Formula  Space group  Theory  Result
LaTiNbIr2  I-4m2  r2SCAN  resistivity–mean free path product along the worst axis 32.4 ×10⁻¹⁶ Ω m²
SrRh2Bi2  P21/m  r2SCAN  resistivity–mean free path product along the worst axis 45.6 ×10⁻¹⁶ Ω m²
Ba3Fe2RuO9  P-3m1  r2SCAN+U  resistivity–mean free path product along the worst axis 68.5 ×10⁻¹⁶ Ω m²; spin polarization of the current 100 %
CaScMg6  P4/mmm  r2SCAN  resistivity–mean free path product along the worst axis 15.0 ×10⁻¹⁶ Ω m²
V4InGeC2  P-6m2  r2SCAN  resistivity–mean free path product along the worst axis 30.6 ×10⁻¹⁶ Ω m²
La2CrPt3As4  P-4m2  r2SCAN  resistivity–mean free path product along the worst axis 114 ×10⁻¹⁶ Ω m²
SrIrAl4  Cmcm  r2SCAN  resistivity–mean free path product along the worst axis 27.9 ×10⁻¹⁶ Ω m²
Sc12RhIn3  P4/mmm  r2SCAN  resistivity–mean free path product along the worst axis 42.6 ×10⁻¹⁶ Ω m²; spin polarization of the current 11 %
MnFe2Sn3  Cmmm  r2SCAN  resistivity–mean free path product along the worst axis 15.3 ×10⁻¹⁶ Ω m²; spin polarization of the current 50 %
Mg2GaAl2  Cmmm  r2SCAN  resistivity–mean free path product along the worst axis 9.02 ×10⁻¹⁶ Ω m²
SrRuGa2  R-3m  r2SCAN  resistivity–mean free path product along the worst axis 140 ×10⁻¹⁶ Ω m²
Tl2Mn2SbSe6  C2/m  r2SCAN+rVV10  resistivity–mean free path product along the worst axis 58.3 ×10⁻¹⁶ Ω m²; spin polarization of the current 97 %
Nb4AuC2Se  P-6m2  r2SCAN  resistivity–mean free path product along the worst axis 36.4 ×10⁻¹⁶ Ω m²
Co6Ge2Si  Amm2  r2SCAN  resistivity–mean free path product along the worst axis 61.4 ×10⁻¹⁶ Ω m²
Pd16SbP5  P-1  r2SCAN  resistivity–mean free path product along the worst axis 30.0 ×10⁻¹⁶ Ω m²
BaCeZn2Si2  P-3m1  r2SCAN  resistivity–mean free path product along the worst axis 92.3 ×10⁻¹⁶ Ω m²